Simulation summary

compound & system & theory & Si–Sn(leaving group) distance [angstrom] & absolute value of the imaginary frequency [1/cm] \\
\hline
third transition state in the aqueous oxidation of the Si-Sn bond of SiH3-SnH3 (a cluster model of SiGeSn) by HO2⁻ & 3 further explicit waters, etchant at 1 mol/L, multistep oxidation; at this point: Sn-O forms and O-O breaks & B3LYP-D4/C-PCM & 5.201 & 452 \\